First-principles data

With PBEsol on HSE06 geometries, we obtain for the Cl–Mg complex (ClO–MgZr) in m-zirconia (charge 0, spin 1/2, on the O site with 3 Zr at a mean 2.09 Å, about C1 symmetry, nucleus: Cl with 1 Mg at 2.34 Å, 3 Zr at 2.49 to 3.26 Å and 1 O at 2.50 Å, part of the defect, 2.5 Å from the atom with the most spin) (remark: this charge is never the stable one) a CQ(³⁵Cl) of -18.2 MHz and a Voronoi spin population of the atom of 0.128 electrons.

With r2SCAN on HSE06 geometries, we obtain for Cl on C's site next to Ti on Si's site in 4H-SiC in P63mc (4H polytype, charge +2, spin 1/2, on the quasi-cubic site of C and the quasi-cubic site of Si, about Cs symmetry, nucleus: Cl with 3 Si at 2.28 to 2.31 Å and 1 Ti at 2.42 Å, part of the defect, 2.42 Å from the atom with the most spin) a CQ(³⁵Cl) of 7.16 MHz and a Voronoi spin population of the atom of 0.034 electrons.